Calculated properties

formula & space group & system & observed & method & remark & IP [eV] \\
\hline
ordered Hf$_{0.5}$Ti$_{0.5}$Se$_{2}$ & #12 & free-standing 2D crystal, 3 layers & - & r²SCAN & - & 5.57 \\
quartz (silicon(IV) oxide) & #154 & (10$\bar{1}$0) surface plane, 7.1 Å film & SiO2 (amorphous): ionisation energy 9.4 eV & HSE & doubtful: the cell's symmetry or starting geometry may have kept it from a lower structure & 8.52 \\
Ge$_{2}$BiSbTe$_{5}$ & #8 & (010) surface plane, 9.1 Å film & - & r²SCAN & - & 4.71 \\
zinc-blende boron monophosphide & #216 & (110) surface plane, 9.6 Å film & - & revPBE & - & 5.53 \\
GeBrI & #156 & free-standing 2D crystal, 3 layers & - & HSE06@PBE & doubtful & 5.64 \\
Te8Se & C2 & (100) surface, 3.7 Å film & - & DFT-LDA & - & 5.18 \\
ordered Mg$_{0.25}$Cd$_{0.75}$S & #11 & (010) surface plane, 3.8 Å film & - & GGA-PBEsol & - & 5.47 \\
germanium(II) telluride & #62 & (100) surface plane, 18.0 Å film & - & PBE+SOC & - & 4.19 \\
ordered Sn$_{0.5}$Ge$_{0.5}$O$_{2}$ & #113 & (001) surface plane, 6.1 Å film & - & HSE & - & 9.19 \\
Ge2N2O & Cmc21 & (010) surface, 11.6 Å film & - & GGA-PBEsol & - & 6.67 \\
layered hexagonal aluminium nitride & - & (11$\bar{2}$0) surface plane, 8.3 Å film & AlN (P63mc): ionisation energy 9.5 eV (air-exposed epitaxial film, unchanged after sputter and anneal, synchrotron ARUPS) & GGA-PBE & - & 4.75 \\
ordered SnS$_{1.5}$Se$_{0.5}$ & #8 & free-standing 2D crystal, 1 layer & - & HSE06@PBE & doubtful & 6.72 \\
indium(II) telluride & #160 & free-standing 2D crystal, 3 layers & - & HSE06@PBE & doubtful & 5.01 \\
LaSO & #64 & (110) surface plane, 8.2 Å film & - & GGA-PBE & - & 3.79 \\
GaAl$_{2}$P$_{3}$ & #119 & (100) surface plane, 3.9 Å film & - & HSE06@PBE & - & 6.38 \\
GaAlNP & #156 & (11$\bar{2}$0) surface plane, 8.9 Å film & - & HSE & - & 5.63 \\
ordered GaP$_{0.2}$As$_{0.4}$Sb$_{0.4}$ & #160 & (11$\bar{2}$0) surface plane, 8.2 Å film & - & HSE03 & - & 5.11 \\
ordered PbZr$_{0.5}$Ti$_{0.5}$O$_{3}$ & #38 & (010) surface plane, 16.0 Å film & - & BLYP & - & 5.10 \\
Si$_{2}$CO$_{2}$ & - & free-standing 2D crystal & - & GGA-PBEsol & - & 7.13 \\
In$_{2}$AlP$_{3}$ & #44 & (010) surface plane, 18.2 Å film & - & r2SCAN+D3(BJ) & - & 5.53 \\
Al$_{2}$NP & #156 & (11$\bar{2}$0) surface plane, 10.5 Å film & - & r2SCAN+rVV10 & - & 5.18 \\
Li3SbO4 & I4/mmm & (100) surface, 10.4 Å film & - & r²SCAN & - & 6.02 \\
lithium iodide & - & thin film exposing the (110) face, about 10 Å thick & - & HSE03 & - & 6.21 \\
BiSi$_{2}$NbO$_{8}$ & #119 & (100) surface plane, 3.4 Å film & - & r²SCAN & - & 6.75 \\